Simulation summary

formula, space group, system, method, result, experiment
ordered CdSn0.5Ge0.5O3, R3, -, HSE06, calculated largest spacing between adjacent energy levels near the Fermi level 2.188 eV; calculated occupied-unoccupied gap 2.188 eV, -
GaAl7As8, P-4m2, "Mg substituting for Al (site 3 of 3), 1 in 14", PBE+D3, calculated largest spacing between adjacent energy levels near the Fermi level 1.427 eV; calculated occupied-unoccupied gap 0.000 eV, -
ordered MoS1.75Se0.25, P3m1, -, HSEsol, calculated largest spacing between adjacent energy levels near the Fermi level 1.119 eV; calculated occupied-unoccupied gap 1.119 eV, -
NbLaBa2O6, C2/m, "substitutional fluorine impurity at the oxygen site (FO) (3-fold site), 1 in 18", PBE, calculated largest spacing between adjacent energy levels near the Fermi level 3.308 eV; calculated occupied-unoccupied gap 0.000 eV, -
zinc-blende cadmium selenide, F-43m, -, HSE06@PBE, calculated largest spacing between adjacent energy levels near the Fermi level 1.235 eV; calculated occupied-unoccupied gap 1.235 eV, "band gap 1.7 eV (zincblende, 300 K)"
GeSi2N4, Pm, -, vdW-DF-C09, calculated largest spacing between adjacent energy levels near the Fermi level 3.469 eV; calculated occupied-unoccupied gap 3.469 eV, -
beta-Si3N4, P63/m, -, PBE0@PBE, calculated largest spacing between adjacent energy levels near the Fermi level 6.486 eV; calculated occupied-unoccupied gap 6.486 eV, Si3N4 (amorphous): band gap 5.0 eV (approximate value)
NbMn3Li2O8, C2/m, -, PBE, calculated largest spacing between adjacent energy levels near the Fermi level 0.761 eV; calculated occupied-unoccupied gap 0.000 eV, -
HfSSe, R3m, "Br substituting for Se (site 2 of 2), 1 in 8", PBE, calculated largest spacing between adjacent energy levels near the Fermi level 0.410 eV; calculated occupied-unoccupied gap 0.000 eV, -
ordered Sn0.5Ge0.5Se0.5Te0.5, R3m, -, TPSS, calculated largest spacing between adjacent energy levels near the Fermi level 0.292 eV; calculated occupied-unoccupied gap 0.292 eV, -
ordered Mg0.5Cd0.5F2, P4/mmm, "neutral antisite magnesium on the cadmium sublattice (MgCd), 24-atom cell", PBEsol, calculated largest spacing between adjacent energy levels near the Fermi level 3.924 eV; calculated occupied-unoccupied gap 3.924 eV, -
PbZnSSe, P3m1, -, HSEsol, calculated largest spacing between adjacent energy levels near the Fermi level 0.679 eV; calculated occupied-unoccupied gap 0.679 eV, -
Al3BN4, Cmc21, -, HSE06, calculated largest spacing between adjacent energy levels near the Fermi level 5.116 eV; calculated occupied-unoccupied gap 5.116 eV, -
ordered Mg0.375Cd0.25Zn0.375Se, Cmm2, -, PBE, calculated largest spacing between adjacent energy levels near the Fermi level 1.546 eV; calculated occupied-unoccupied gap 1.546 eV, -
Sc3LaN4, Cmmm, "neutral nitrogen monovacancy (VN) (next to 2 La and 4 Sc), 32-atom cell", r2SCAN, calculated largest spacing between adjacent energy levels near the Fermi level 0.566 eV; calculated occupied-unoccupied gap 0.000 eV, -
Li6SbBi, R-3m, under -0.5% of biaxial strain in the (0001) plane ({111} on the underlying cubic axes), B3LYP, calculated largest spacing between adjacent energy levels near the Fermi level 1.611 eV; calculated occupied-unoccupied gap 1.611 eV, -
Na3BP2, P21/c, "Se substituting for P (site 2 of 2), 1 in 8", optB88-vdW, calculated largest spacing between adjacent energy levels near the Fermi level 1.262 eV; calculated occupied-unoccupied gap 0.000 eV, -
ordered GaTe0.5Se0.25S0.25, P3m1, "substitutional tin impurity at the gallium site (SnGa) (site 4 of 4), 6.25% Sn", PBE+D3(BJ), calculated largest spacing between adjacent energy levels near the Fermi level 0.209 eV; calculated occupied-unoccupied gap 0.000 eV, -
Sn2AlLiO6, R3, "neutral tin monovacancy (VSn) (site 1 of 2), 40-atom cell", PBE+D3, calculated largest spacing between adjacent energy levels near the Fermi level 1.488 eV; calculated occupied-unoccupied gap 0.000 eV, -
ordered W0.5Mo0.5S0.5Se1.5, P3m1, "substitutional bromine impurity at the selenium site (BrSe) (site 6 of 6), 1 in 18", optB88-vdW, calculated largest spacing between adjacent energy levels near the Fermi level 0.474 eV; calculated occupied-unoccupied gap 0.000 eV, -
lithium nitride, P6/mmm, under +1% of biaxial strain in the (0001) plane, r2SCAN, calculated largest spacing between adjacent energy levels near the Fermi level 1.419 eV; calculated occupied-unoccupied gap 1.419 eV, unstrained Li3N (P6/mmm): band gap 2.2 eV (300 K)
SnTiMn2O6, R3, "substitutional bismuth impurity at the titanium site (BiTi), 1 in 4", PBE, calculated largest spacing between adjacent energy levels near the Fermi level 0.783 eV; calculated occupied-unoccupied gap 0.022 eV, -
PbSi4C5, I-4, "neutral C vacancy (4-fold site), 30-atom cell", PBE, calculated largest spacing between adjacent energy levels near the Fermi level 1.239 eV, -
Zn5CdS6, P3m1, "neutral sulfur monovacancy (VS) (site 3 of 6), 36-atom cell", HSE06@PBE, calculated largest spacing between adjacent energy levels near the Fermi level 2.389 eV; calculated occupied-unoccupied gap 2.389 eV, -